Computed values

With optB88-vdW//rev-vdW-DF2, we obtain for the transfer of one hydrogen atom from Ni(CH₂CHCH₂)₂* to the surface, leaving Ni(CH₂CHCH₂)(CH₂CHCH)*, on NiAl(110) (Al/Ni-terminated, 2.1 preadsorbed CH₂CHCH₂/nm²) (0.94 nm² surface supercell) (remark: the same calculation in rev-vdW-DF2 missed its lab check on clean surfaces' barriers) a reaction barrier measured from the adsorbed reactant of 0.70 eV.
Calculations on the reaction SiH2Cl2* → SiHCl2* + H* on Si-terminated C54-TiSi2(111) precovered with 4.4 CH3CH(CH3)O per nm² (1.36 nm² cell) with r²SCAN+rVV10//rev-vdW-DF2 (remark: the same calculation in rev-vdW-DF2 missed its lab check on clean surfaces' barriers; the surface itself rearranges; the layer rearranges into a lower form than its reference; an adsorbed state may be short-lived; the layer has a lower arrangement that the search missed; counts from the reactant's rearranged layer; the top may be too high, as its layer is in a higher form than the reactant's; the search may have missed a lower arrangement of the layer; getting through the layer probably has a higher barrier) yield a reaction barrier measured from the adsorbed reactant of 1.15 eV.
Calculations on the reaction chd* → cyclo[CH2CHCHCHCHCH]* + H* on Ru(0001) precovered with 0.6 cymene per nm² (1.59 nm² cell, chd: 1,3-cyclohexadiene, cymene: p-cymene) with optB88-vdW//rev-vdW-DF2 (remark: the same calculation in rev-vdW-DF2 missed its lab check on clean surfaces' barriers) yield a reaction barrier measured from the adsorbed reactant of 0.05 eV.
With optB88-vdW//rev-vdW-DF2, we obtain for the reaction SiCl4* → SiCl3* + Cl* on Si-terminated NiSi2(111) precovered with 8.7 Cl per nm² (1.15 nm² cell) (remark: the same calculation in rev-vdW-DF2 missed its lab check on clean surfaces' barriers; the surface itself rearranges; the barrier may be too high, as the path starts above the reactants' lowest state; the layer rearranges into a higher form than its reference, and a lower one may exist; the barrier may be too low, as DFT didn't follow the whole path) a reaction barrier measured from the adsorbed reactant of 2.91 eV.